Calculated properties

Compound & Symmetry & Functional & Lattice constant a [Å] & Lattice constant b [Å] & Lattice constant c [Å] & Density [g/cm³] & Mean distance to the nearest neighbour [Å] & Β of the conventional cell [°] \\
\hline
monoclinic Ti$_{2}$V$_{3}$C$_{4}$ & No. 12 & DFT-r2SCAN & 9.797 & 2.959 & 7.273 & 5.333 & 2.021 & 118.8 \\